Simulation summary

compound & space group & method & hole mass (harmonic mean over directions) [m_e] \\
\hline
monoclinic Bi2Sb4STe8 & Cm & r2SCAN+D3(BJ) & 0.140 \\